{"formula": "α-beryllium monoxide", "case": "S atom occupying an O lattice site (SO)", "xc": "DD-RSH-CAM", "distance from the S atom to its nearest neighbour, O (charge +4) [Å]": 1.63, "displacement of the S atom from the lattice site (charge +4) [Å]": 0.76, "distance from the S atom to its nearest neighbour, O (charge +2) [Å]": 1.71, "displacement of the S atom from the lattice site (charge +2) [Å]": 0.32, "distance from the S atom to its nearest neighbour, Be (charge 0) [Å]": 1.92, "displacement of the S atom from the lattice site (charge 0) [Å]": 0.02}